ordered BaAl0.5In1.5Se2Te2 (#6) by DFT-HSE06 (remark: doubtful: it includes the strain energy of another functional's geometry) -> excess enthalpy over a mechanical mixture of Cccm BaAl2Se2Te2 and Cccm BaIn2Se2Te2 4.721 meV per atom